| Compound | Case | Functional | Remark | Result |
|---|---|---|---|---|
| amorphous SiO2 with a surface F coverage of 4.1 nm⁻² | etch step (*O)2SiF2 + FNO(g) → (*O)SiF3 + *ONO (FNO breaking the Si-O back bond), at the Si that starts bonded to F at 1.56, F at 1.58, O at 1.60 and O at 1.61 Å, whose 1.61 Å bond breaks, 1.45 nm² cell | transition-state theory on RPBE//r²SCAN+rVV10 | r2SCAN+rVV10 missed its lab check on barriers; a lower path may exist; one patch of a glass that a learned potential made; one site of one small amorphous model; the surface is metastable, as it has a lower form | log10 of the rate of passage through the TS in s⁻¹ per free site from the gas-phase reactant at 1 Torr and 25 °C -12.8; log10 of the rate of passage through the TS in s⁻¹ per free site from the gas-phase reactant at 1 Torr and 250 °C -6.8; log10 of the rate of passage through the TS in s⁻¹ per free site from the gas-phase reactant at 1 Torr and 600 °C -3.5 |
| Si0.5Ge0.5(100)-(2×1):Cl (one Cl per dimer atom) | etch step (*Ge)(*Si)(*SiCl)GeCl + HCl(g) → (*Ge)(*Si)GeCl2 + *SiHCl (HCl breaking the Ge-Si dimer bond), at the Ge that starts bonded to Cl at 2.16, Si at 2.41, Si at 2.47 and Ge at 2.44 Å, whose 2.47 Å bond breaks, 1.22 nm² cell | transition-state theory on rev-vdW-DF2//r²SCAN+rVV10 | r2SCAN+rVV10 missed its lab check on barriers; a lower path may exist; one random arrangement of the alloy | log10 of the rate of passage through the TS in s⁻¹ per free site from the gas-phase reactant at 1 Torr and 25 °C -21.5; log10 of the rate of passage through the TS in s⁻¹ per free site from the gas-phase reactant at 1 Torr and 250 °C -10.9; log10 of the rate of passage through the TS in s⁻¹ per free site from the gas-phase reactant at 1 Torr and 600 °C -5.2; log10 k (k in s⁻¹, reaction from the adsorbed state, 25 °C) -14.6 |
| amorphous Si3N4 with NH2 and NH surface densities of 4.3 and 4.3 nm⁻² | etch step (*N)SiF3 + HCl(g) → *NH + SiClF3(g) (HCl breaking the last Si-N back bond; once the site has reacted with 2 HF), at the Si that starts bonded to F at 1.58, F at 1.58, F at 1.58 and N at 1.67 Å, whose 1.67 Å bond breaks, 1.16 nm² cell | transition-state theory on HSE06-D3(BJ)//r²SCAN+rVV10 | r2SCAN+rVV10 missed its lab check on barriers; its edge-sharing tetrahedra may be unusually reactive; one patch of a glass that a learned potential made; one site of one small amorphous model; the surface is metastable, as it has a lower form | log10 of the rate of passage through the TS in s⁻¹ per free site from the gas-phase reactant at 1 Torr and 25 °C -6.7; log10 of the rate of passage through the TS in s⁻¹ per free site from the gas-phase reactant at 1 Torr and 250 °C -3.1; log10 of the rate of passage through the TS in s⁻¹ per free site from the gas-phase reactant at 1 Torr and 600 °C -1.0; log10 k (k in s⁻¹, reaction from the adsorbed state, 25 °C) -1.5; log10 k (k in s⁻¹, reaction from the adsorbed state, 250 °C) 3.8; log10 k (k in s⁻¹, reaction from the adsorbed state, 600 °C) 6.6 |
| (2×1)-reconstructed Si(100) carrying one H on every dimer atom | etch step (*Si)2(*SiH)SiF + HCl(g) → (*Si)2SiClF + *SiH2 (HCl breaking the Si-Si dimer bond), 1.18 nm² cell | transition-state theory on ωB97M-V//r²SCAN+rVV10 with a CCSD(T) cluster correction | r2SCAN+rVV10 missed its lab check on barriers | lg(r/s⁻¹) per free surface site at 25 °C, starting from the gas at a pressure of 1 Torr -20.3; lg(r/s⁻¹) per free surface site at 250 °C, starting from the gas at a pressure of 1 Torr -10.3; lg(r/s⁻¹) per free surface site at 600 °C, starting from the gas at a pressure of 1 Torr -4.8; log10 of the surface reaction rate constant in s⁻¹ at 25 °C, from the adsorbed state -14.4; log10 of the surface reaction rate constant in s⁻¹ at 250 °C, from the adsorbed state -3.0 |